{"formula": "Q³ α-cristobalite SiO2(101) surface (4.9 SiOH nm⁻²)", "case": "band of the O-H stretch of weakly hydrogen-bonded OH bonded to Hf and Si (one mode per cell) at the reacting site after the step O-HfCl3* + tBuOH → O-HfCl2(OtBu)* + HCl (earlier: HfCl4 binds at O-H and loses Cl as HCl), slab model with a cell area of 1.6 nm²", "xc": "r²SCAN+rVV10", "remark": "such values missed their lab check in r2SCAN+rVV10; the product may have lower forms; rough for a hydrogen-bonded group", "anharmonic frequency (Morse estimate) [1/cm]": 3423}